Computed values

HSE12s predicts that Mn substituting for Mg (next to 4 Ir, 4 Li and 6 Mg) in Li2MgIr [P-43m] (1 in 8) has a D(E) averaged from about 0.4 eV below to about 0.4 eV above EF of 0.263 states/eV per atom, a spin polarization ratio near the Fermi energy of 0.77 %, a total magnetic moment per cell of 4.614 Bohr magnetons and a maximum spin magnetic moment on a single atom of 4.461 Bohr magnetons. HSE12s gives a neutral Ca-on-Y antisite in CaYPd6 [P-6m2] (48-atom cell) a D(E) averaged from about 0.4 eV below to about 0.4 eV above EF of 0.258 states/eV per atom. r2SCAN predicts that AgNiO2 [C2/c] has a shortest nearest-neighbor distance of 1.875 Å. r²SCAN+D3(BJ) predicts that a neutral Zr vacancy in Hf2Zr2NbS10 [P-3m1] (45-atom cell, from the pure elements) (remark: doubtful: the cells may differ in a second way, such as a distortion that only some of them made, so their differences needn't come from the stated change) has an energy of formation of 7.72 eV. PBEsol gives Pt2CuZn [I4/mmm] a Debye temperature from elastic wave velocities of 291.9 K. HSE06 predicts that the (010) surface plane of Sc6AsS5 [C2/m] (thickness t = 11.0 Å) (remark: doubtful: it includes the strain energy of another functional's geometry) has a surface energy of 1.00 J/m2. rev-vdW-DF2 predicts that Rh substituting for Ir in LaIr2B2N [I4/mmm] (1 in 10) has a D(E) averaged from about 0.4 eV below to about 0.4 eV above EF of 0.187 states/eV per atom. PBEsol predicts that the (0001) surface of BaPb3 [R-3m] (22.6 Å film) has a surface energy of 0.45 J/m2. HISS predicts that the (100) surface of Mn2ZrWO8 [Cmmm] (9.7 Å film) (remark: not the ground state) has a computed electronic band gap of 1.65 eV. r²SCAN+D3(BJ) gives neutral Al_Zn (next to 2 Al and 10 Zn) in Zn7Al [Fm-3m] (periodic cell with 32 atoms) a D(E) averaged from about 0.4 eV below to about 0.4 eV above EF of 0.299 states/eV per atom. r²SCAN+rVV10 gives a vanadium-for-Fe substitution in Sr3Fe2GaO9 [P-3m1] (1 out of 6) a substitution energy of -4.79 eV. r²SCAN+SOC gives La4YGa5 [P4/mmm] a cell volume per atom of 25.9 A^3/atom.